First-principles data

| Formula | Symmetry | Method | ε2^inter(0.5 eV) | ε2^inter(0.75 eV) | ε2^inter(1 eV) | ε2^inter(1.25 eV) | ε2^inter(1.5 eV) | ε2^inter(2 eV) |
|---|---|---|---|---|---|---|---|---|
| tetragonal TiTaRhPt | I-4m2 | DFT-r2SCAN | 35 | 46 | 50 | 42 | 30 | 19 |
| rhombohedral Ta7Mo | R-3m | DFT-r2SCAN | 123 | 59 | 24 | 14 | 11 | 12 |